Calculated properties

| Compound | Space group | Theory | Average electron effective mass [m0] |
|---|---|---|---|
| O6 Pt1 Sr2 Te1 | C2/m, No. 12 | r2SCAN | 2.40 |
| F5 O7 V4 | P1, No. 1 | r2SCAN+U | 1.80 |
| O1 Rb2 Se2 Si1 | C2/m, No. 12 | r2SCAN+rVV10 | 0.35 |
| Ag1 Cs2 F6 Sc1 | Fm-3m, No. 225 | r2SCAN | 0.64 |